DFT results

At the PBEsol level, La2BiFeO6 (R-3) shows a density of 7.434 g/cm³, a mean distance to the nearest neighbour of 2.124 Å, a lattice constant a of 5.984 Å, a lattice constant c of 13.80 Å and a mean distance from the Bi site to its 6 nearest neighbours of 2.338 Å.

According to HSE06, HfV2O7 (Pa-3) (+0.8% biaxial strain in the (111) plane) has a calculated smallest direct gap of 4.062 eV.

At the PBEsol level, ScAlSe3 (P63/mmc) shows a formation energy of -1.11 eV per atom.

At the r²SCAN+rVV10 level, AgCu5Sn2 (Pm) (remark: doubtful: it includes the strain energy of another functional's geometry) shows a formation energy of 0.05 eV per atom.

According to PBEsol, Ni4TiGeO8 (F-43m) (remark: not the ground state) has a largest spin moment on one atom of 1.512 μB.

At the PBEsol level, aluminum nitride (AlN) (Fm-3m) (remark: doubtful) shows an energy relative to the wurtzite structure of 92.79 meV/atom.

At the PBEsol level, NiRu2Co (P-6m2) shows a Drude plasma energy (along c) of 4.497 eV, a resistivity times mean free path, ρλ (mean over directions) of 6.041 10⁻¹⁶ Ω m², a resistivity times mean free path, ρλ (in the basal plane) of 5.087 10⁻¹⁶ Ω m² and a resistivity times mean free path, ρλ (along c) of 9.671 10⁻¹⁶ Ω m².

At the rev-vdW-DF2 level, HfPdTe2S2 (P2/m) (remark: doubtful: it includes the strain energy of another functional's geometry) shows a formation energy of -0.68 eV per atom.

According to PBEsol, SnSiGe2 (P3m1) has a density of states within about 0.2 eV of the Fermi level of 0.060 states/eV per atom.

At the PBEsol+D3 level, ordered Ga0.5Al0.5N (P3m1) shows a hole mass (harmonic mean over directions) of 0.606 m_e.

At the PBEsol level, Pb6S5Se (C2/m) shows a formation energy of -0.55 eV per atom.

According to PBEsol, ordered Al0.5Ga0.5CuO2 (P-3m1) has a volume of 10.4 Å³ per atom.